DFT results

Q: What does r2SCAN give for (111) cleavage through a layer of substitutional Pd on Rh sites in Rh [Fm-3m, cubic] (1 Pd per 4 primitive in-plane unit cells (planar density 4.0 × 10¹⁴ cm⁻²), electrically neutral cell, fracture plane between layers initially 2.19 Å apart) (remark: not checked against measurements; r2SCAN probably overstates the clean faces' magnetism)?
A: The change in rigid work of separation per Pd atom relative to the pure crystal is -0.46 eV, the maximum traction under rigid separation is 32.3 GPa and the relative change in cohesive strength (peak traction) vs. the pure crystal is -6.6 %.